Computed values

When fcc Pt(111) grown on cubic LaSn3(100), coincidence cell 4 is calculated with r²SCAN+rVV10, the work of separation is 3.51 J/m2, the shortest interfacial contact distance is 2.64 Å and the work function of Pt minus that of LaSn3 is 2.51 eV.
When pyrite-type CuS2(100) grown on fcc Cu(100) is calculated with r²SCAN+rVV10, the work of separation is 1.72 J/m2, the shortest interfacial contact distance is 2.24 Å and the work function of CuS2 minus that of Cu is 0.620 eV.
We ran r²SCAN+rVV10 on zircon-type HfSiO4(101) grown on monoclinic HfSe3(001) and found that its work of separation is 0.485 J/m2, its shortest interfacial contact distance is 2.99 Å and its interface dipole barrier is 0.576 eV.
When tetragonal ZnCN2(110) grown on rhombohedral Ba2BiSbO6(10-14) is calculated with r²SCAN+rVV10, the work of separation is 0.592 J/m2, the shortest interfacial contact distance is 1.93 Å and the interface dipole barrier is 0.367 eV.
We ran r²SCAN+rVV10 on C2/m SrBi2O4(100) on Fm-3m Na2O(110) and found that its work of separation is 0.378 J/m2, its shortest interfacial contact distance is 2.43 Å and its interface dipole barrier is 0.405 eV.
We ran r²SCAN+rVV10 on δ-Ni2Si(001) grown on tetragonal SrTiN2(001) (remark: this method failed a lab check: work of separation) and found that its work of separation is 2.12 J/m2.
When Fm-3m LaH2(111) on Fm-3m Cu(100), fit 3 is calculated with r²SCAN+rVV10, the work of separation is 1.98 J/m2, the shortest interfacial contact distance is 1.74 Å and the work function of LaH2 minus that of Cu is -1.99 eV.
We ran r²SCAN+rVV10 on orthorhombic LaInO3(001) grown on cubic BaZrO3(110) and found that its work of separation is 2.90 J/m2, its shortest interfacial contact distance is 2.10 Å and its interface dipole barrier is -0.0742 eV.
When monoclinic As2Te3(001) grown on triclinic In4Sn3O12(001) is calculated with r²SCAN+rVV10, the work of separation is 0.648 J/m2, the shortest interfacial contact distance is 1.79 Å and the interface dipole barrier is -0.419 eV.
We ran r²SCAN+rVV10 on rhombohedral Bi(0001) grown on trigonal SrMg2As2(0001) (remark: this method failed a lab check: work of separation) and found that its work of separation is 0.458 J/m2.
We ran r²SCAN+rVV10 on hexagonal Nb3Se4(10-10) grown on orthorhombic Cu2SnTe3(010) and found that its work of separation is 0.828 J/m2, its shortest interfacial contact distance is 2.46 Å and its work function of Nb3Se4 minus that of Cu2SnTe3 is -0.877 eV.
When trigonal Se(10-10) grown on tetragonal CuAlS2(101) is calculated with r²SCAN+rVV10, the work of separation is 0.408 J/m2, the shortest interfacial contact distance is 2.36 Å and the interface dipole barrier is -0.399 eV.
When monoclinic Ni3Sn4(001) grown on tetragonal ZrO2(100) is calculated with r²SCAN+rVV10 (remark: this method failed a lab check: work of separation), the work of separation is 0.868 J/m2.
When tetragonal CuAl2(211) grown on fcc Cu(100), coincidence cell 2 is calculated with r²SCAN+rVV10, the work of separation is 3.21 J/m2, the shortest interfacial contact distance is 2.32 Å and the work function of CuAl2 minus that of Cu is -0.386 eV.
When Tl(0001) on Sn-ended Ti2SnC(0001) (211 MAX structure) is calculated with r²SCAN+rVV10, the work of separation is 1.06 J/m2, the work of adhesion W_ad (at most 2γ_metal) is 0.938 J/m2, the Young's contact angle is 0 degrees and the interfacial distance is 2.92 Å.
We ran r²SCAN+rVV10 on hexagonal Ba4Ta2O9(10-10) grown on orthorhombic ScAlN2(010) [wurtzite (10-10)] and found that its work of separation is 0.853 J/m2, its shortest interfacial contact distance is 2.05 Å and its interface dipole barrier is -0.930 eV.
We ran r²SCAN+rVV10 on trigonal Cs2PtC2(10-10) grown on cubic Gd2O3(110) and found that its work of separation is 0.747 J/m2, its shortest interfacial contact distance is 2.74 Å and its interface dipole barrier is -1.71 eV.
We ran r²SCAN+rVV10 on half-Heusler YNiSb(110) grown on cubic SrTiO3(110) and found that its work of separation is 1.63 J/m2, its shortest interfacial contact distance is 1.98 Å and its interface dipole barrier is -0.184 eV.
When tetragonal Ta5Si3(110) grown on fcc Ag(111), coincidence cell 2 is calculated with r²SCAN+rVV10, the work of separation is 2.83 J/m2, the shortest interfacial contact distance is 2.61 Å and the work function of Ta5Si3 minus that of Ag is -0.278 eV.
We ran r²SCAN+rVV10 on tetragonal K2PdCl4(201) grown on tetragonal CuGaTe2(110) and found that its work of separation is 0.192 J/m2, its shortest interfacial contact distance is 2.42 Å and its interface dipole barrier is -0.588 eV.
When cubic Na2S(111) grown on cubic Na2Se(111) is calculated with r²SCAN+rVV10, the work of separation is 0.693 J/m2, the shortest interfacial contact distance is 2.78 Å and the interface dipole barrier is -0.0707 eV.
We ran r²SCAN+rVV10 on hexagonal Pd2Ge(10-10) grown on α-V3S(110) and found that its work of separation is 2.86 J/m2, its shortest interfacial contact distance is 2.42 Å and its work function of Pd2Ge minus that of V3S is 1.13 eV.
When rhombohedral RbDyS2(10-14) grown on trigonal BaMg2As2(0001) is calculated with r²SCAN+rVV10, the work of separation is 0.760 J/m2, the shortest interfacial contact distance is 2.50 Å and the interface dipole barrier is -0.621 eV.
We ran r²SCAN+rVV10 on Fm-3m Ar(100) on Pbcn MgTe2O5(001), fit 2 and found that its work of separation is 0.109 J/m2, its shortest interfacial contact distance is 3.62 Å and its interface dipole barrier is -0.0740 eV.